formula  system  theory  remark  result
neutral aqueous hydrolysis of B(OH)₂–OB(OH)₂ (a cluster mimicking B₂O₃) at the B–O bond  3 further explicit waters, in pure water, associative path  ωB97M-V/C-PCM//B3LYP-D4  this method missed its lab check  Gibbs free energy barrier at 25 °C (largest rise from the reactants or any preceding minimum) 54.2 kJ/mol; log₁₀(k_TST/s⁻¹) per bond (pure H₂O, 25 °C) 3.3
Ga(OH)₂(H₂O)–AsH₂ + H₃O⁺(aq) (Ga–As acid hydrolysis, GaAs cluster model)  4 further explicit waters, etchant at 1 mol/L, hydrolysis  PBE0-D3(BJ)/SMD//B3LYP-D4  this method missed its lab check; the metal has fewer neighbors than in many solids, so may react far more easily than its film; the metal may hold too few waters; ωB97M-V's barriers on metals are below measured ones  Gibbs free energy barrier at 25 °C (largest rise from the reactants or any preceding minimum) 65.8 kJ/mol; log10 of the Eyring rate constant per bond (s⁻¹) at 25 °C and 1 M etchant 1.3
the aqueous cleavage of the Si-O bond of Si(NH2)2(OH)-OSiH3 (a cluster model of silicon oxynitride) by HF2⁻  3 further explicit waters, etchant at 1 mol/L, an alternative to the lowest path found, associative path  r2SCAN-D4/SMD//B3LYP-D4  this method missed its lab check  Gibbs free energy barrier at 25 °C (largest rise from the reactants or any preceding minimum) 79.0 kJ/mol
oxidative attack of H₂O₂ on the Si–Si bond of SiH₂(SiH₃)–SiH₃ (a cluster representing silicon) in water  3 further explicit waters, etchant at 1 mol/L, a second alternative to the lowest path found, one-step oxidation  PBE0-D3(BJ)/SMD//B3LYP-D4  this method missed its lab check  Gibbs free energy barrier at 25 °C (largest rise from the reactants or any preceding minimum) 123.1 kJ/mol